10^19.6 cm⁻³ Nb-doped WS2 from growth at 600 °C and anion share 0 | HSE06 defect energies with mass action (remark: an upper limit) | log10 of the compensating charge density in e/cm³ 12
SnSe, doped with 10^16 cm⁻³ Na, grown at 320 °C with anion share 1 | r²SCAN (remark: an upper limit) | log10 of the compensating charge density in e/cm³ 12